Task: estimate the DFT-PBEsol result for a germanium dopant on an aluminum site in orthorhombic AlB2P3 [#25] (substitution level 1/8) (remark: doubtful).
Answer: substitution energy E_sub 0.99 eV

Task: estimate the DFT-r2SCAN result for a neutral palladium antisite on the zinc site (8-fold site) in tetragonal HfPdZn4 [#123] (24-atom supercell, referenced to the pure elements).
Answer: E_f -0.37 eV

Task: estimate the optPBE-vdW result for a rhodium dopant on a tin site in orthorhombic Sr2SnO4 [#64] (substitution level 1/4).
Answer: net spin magnetisation per cell 1 μ_B and maximum site-projected spin moment 0.592 μ_B

Task: estimate the DFT-HSE06 result for monoclinic K2VBr6 [#12].
Answer: cell volume per atom 32.2 A^3/atom

Q: What does DFT-r2SCAN give for the (100) face of orthorhombic La2Al2Ge [#63] (6.1 Å thick layer)?
A: The ⟨dNN⟩ is 2.824 Å and the shortest nearest-neighbor distance is 2.491 Å.

Q: What does r2SCAN+D3(BJ)-ATM give for S substituting for O (5-fold site) in Ba4Ta2O9 [P63/m] (1 in 18)?
A: The substitution energy E_sub is 2.84 eV.

Task: estimate the DFT-r2SCAN result for an iodine dopant on a tellurium site (5-fold site) in monoclinic Sc4Te4Se [#12] (substitution level 1/12).
Answer: unit cell dimension a 13.61 Å, unit-cell parameter b 4.067 Å, c-axis length 10.02 Å, average distance from the impurity site to the 5 nearest atoms 3.102 Å and volume change per atom 0.503 %

Task: estimate the WC result for a palladium dopant on a platinum site (4-fold site) in tetragonal Sr2Pt3AgSn4 [#115] (substitution level 1/12).
Answer: near-Fermi-level density of states (DOS, window half-width ≈ 0.4 eV) 0.463 states/eV per atom